one Al adatom on strained Cu(110) (εxx = εyy = +1.5%) by r2SCAN+rVV10 (remark: this method missed its lab check on metal adatoms) => energy of adsorption from the free atom (negative for stable adsorption) -4.088 eV
single Co adatom on the Ru_0.75Pt_0.25 top layer of Ru(0001) by r2SCAN+rVV10 (remark: this method missed its lab check on metal adatoms; the added element's arrangement is assumed) => energy of adsorption from the free atom (negative for stable adsorption) -3.934 eV